crystal	case	theory	remark	result
acetylacetone (enol) adsorbed on Si(100)-(2×1), with one H on each dimer atom	coverage 0.85 per nm², reacted: C5H9O2 (with H from the surface, on Si)	RPBE-D3//r2SCAN+rVV10	not checked against measurements; other products may be lower	reactive adsorption energy from the gas (negative if exothermic) -0.87 eV
gas-phase dissociative electron attachment e⁻ + Y(OMe)3 → Y(OMe)2⁻ + OCH3	-	r2SCAN-D4//ωB97X-D3(BJ)	not checked against measurements	thermodynamic threshold (T = 0 K) 3.87 eV